Simulation summary

crystal	theory	result
Si$_{1-x}$Ge$_{x}$ (x = 0.53125)/Ge heterostructure on Si$_{0.6875}$Ge$_{0.3125}$(001)	HSE06 with spin–orbit coupling	CBO (second layer − the first layer) 0.199 eV; VBO (first layer − the second layer) -0.493 eV; calculated band gap of the first layer 0.911 eV; calculated band gap of the second layer 0.616 eV
film of palmierite-type Sr$_{3}$V$_{2}$O$_{8}$ (01$\bar{1}$2) on cubic SrTiO$_{3}$ (110)	r2SCAN+rVV10 with HSE06 band edges	VBO (film − the substrate) -0.588 eV; CBO (film − the substrate) 1.31 eV